According to DFT-HSE06, an N atom (bonded to 3 Si at 1.65 to 2.01 Å; 1.6 Å from the defect's centre; 3.7 Å into the amorphous Si3N4 from the interface at the N face (000-1) of Al0.25Ga0.75N) at an N vacancy (charge +1; 2.3 Å into the amorphous Si3N4 from the interface at the N face (000-1) of Al0.25Ga0.75N) in a stack of Si3N4/Al0.25Ga0.75N (polar faces) (remark: one small model of the interface; includes a wider rearrangement of the stack; a bond of the stack has broken; a lower structure may be missing) has a net charge on N from ground-state IAO population analysis of -1.13 e.
According to DFT-HSE06, an N atom (bonded to 2 N at 1.26 to 1.40 Å with an angle of 120°; 0.7 Å from the defect's centre; 5.8 Å into the GaN from the interface at the Ga face (0001) of GaN) at a Ga vacancy (charge +3; 6.1 Å into the GaN from the interface at the Ga face (0001) of GaN) in a stack of Al2O3 film on the GaN(0001) substrate (remark: one small model of the interface; the glass has partly ordered; atoms move off their sites) has a net charge on N from ground-state IAO population analysis of 0.10 e.